When MoO2Cl2 adsorbed on a full inhibitor layer of (dimethylamino)trimethylsilane (bound by SiMe3(NMe2) + F* → C2H6N* + SiC3H9F; 2.5 per nm²), less one molecule per cell, on amorphous HfO2 with a surface F density of 6.7 nm⁻² (1.19 nm² cell) is calculated with transition-state theory on r²SCAN+rVV10 (remark: not checked against measurements; one patch of a glass that a learned potential made; the slab has a lower form; with estimated vibrations), the Arrhenius desorption activation energy of the intact molecule at 400 °C is 1.34 eV, the log10 of the prefactor of molecular desorption in s⁻¹ at 400 °C is 18.1, the log10 of the rate constant for non-dissociative desorption in s⁻¹ at 250 °C is 5.1, the log10 of the rate constant for non-dissociative desorption in s⁻¹ at 400 °C is 8.0 and the log10 of the rate constant for non-dissociative desorption in s⁻¹ at 550 °C is 9.9.